DFT results

| Crystal | Space group | Case | Functional | Remark | Specific surface energy [J/m²] |
|---|---|---|---|---|---|
| SrTiSn₃ intermetallic | P6₃/mmc | (11-20) slab, 3.5 Å slab | PBEsol | - | 1.1 |
| barium selenide (BaSe₃) | Cmcm | (0 0 1) slab, 11.7 Å slab | PBEsol | - | 0.2 |
| potassium sodium antimonide (KNa₂Sb) | Fm-3m | (1 1 0) slab, 5.4 Å slab | HSE06 | doubtful: it includes the strain energy of another functional's geometry | 0.3 |
| lanthanum yttrium tin oxide (La₂Y₄Sn₃O₂) | I4/mmm | (1 0 1) slab, 4.6 Å slab | MS1 | doubtful: it includes the strain energy of another functional's geometry | 0.9 |
| CaSn₂Bi₂ intermetallic | R-3m | (10-11) slab, 11.6 Å slab | HSE06 | doubtful: it includes the strain energy of another functional's geometry | 0.7 |
| MgHgSe2 | Pna21 | (100) surface, 3.7 Å film | PBEsol | - | 0.3 |
| TiRuIrAl | F-43m | (110) surface, 6.4 Å film | PBEsol | - | 2.8 |
| SrHg₂In₂ intermetallic | I4/mmm | (1 0 0) slab, 4.6 Å slab | r2SCAN | - | 0.6 |
| Y2Ni3 | Cmce | (110) surface, 8.8 Å film | PET-OMat-S (machine-learned potential) | - | 1.4 |
| Ag4CuAl3 | P2/m | (110) surface, 4.9 Å film | HSE06 | doubtful: it includes the strain energy of another functional's geometry | 0.7 |
| Sc₂Hf₂Co₃ intermetallic | R-3m | (10-11) slab, 11.2 Å slab | HSE06 | doubtful: it includes the strain energy of another functional's geometry | 1.9 |
| (0 1 0)-oriented AuAsTe₄ surface | C2/m | 6.3 Å slab | BLYP | doubtful: it includes the strain energy of another functional's geometry | 0.1 |
| SrInP | P4/nmm | (100) surface, 6.4 Å film | PBEsol | - | 0.8 |
| Ti₄CoAg intermetallic | P4/mmm | (1 1 0) slab, 8.3 Å slab | EAM (force field) | - | 1.4 |
| CdHg3Se2Te2 | R3m | (11-20) surface, 8.9 Å film | LDA | doubtful: it includes the strain energy of another functional's geometry | 0.3 |
| Ti4CuSi4 | C2/m | (010) surface, 3.6 Å film | MACE-MPA-0 (machine-learned potential) | - | 2.1 |
| Au2GeBi2 | P-1 | (001) surface, 9.0 Å film | MACE-MPA-0 (machine-learned potential) | - | 0.4 |
| (1 1 0)-oriented ordered W₀.₆₂₅Mo₀.₃₇₅ surface | P4/mmm | 11.1 Å slab | PET-OMat-S (machine-learned potential) | - | 3.0 |
| (0 0 1)-oriented SrSi2-type BaSi₂ surface | - | 15.0 Å slab | r2SCAN+SOC | doubtful: it includes the strain energy of another functional's geometry | 0.8 |
| Y₄PdNi intermetallic | C2/c | (0 0 1) slab, 10.2 Å slab | AM05 | doubtful: it includes the strain energy of another functional's geometry | 1.2 |
| PtNiGa intermetallic | C2/m | (1 0 0) slab, 12.0 Å slab | PBEsol | - | 1.8 |
| (11-20)-oriented BaPdSbO₆ surface | P312 | 10.5 Å slab | HSE06 | doubtful: it includes the strain energy of another functional's geometry | 0.8 |
| Sr₂CaAg₃ intermetallic | P-3m1 | (11-20) slab, 8.0 Å slab | r2SCAN | - | 0.6 |
| LaIn₃Bi₂ intermetallic | C2/c | (0 0 1) slab, 18.4 Å slab | optPBE-vdW | doubtful: it includes the strain energy of another functional's geometry | 0.4 |